First-principles data

La2CoCrO6 (space group R-3) by PBE+U -> maximum local spin moment 2.890 Bohr magnetons
BaCu3O4 (space group Cmmm), ε_[100] = -0.75%, uniaxial by HSE06 hybrid DFT (remark: doubtful) -> maximum local spin moment 0.647 Bohr magnetons
La2FeHgO6 (space group R-3), constrained to the La2FeZnO6 lattice by HSE06 hybrid DFT (remark: doubtful: the run may have ended in a false, metastable or unconverged electronic or spin state) -> maximum local spin moment 1.963 Bohr magnetons
Ag2Co2TeO6 (space group C2/m) by LDA+U -> maximum local spin moment 2.617 Bohr magnetons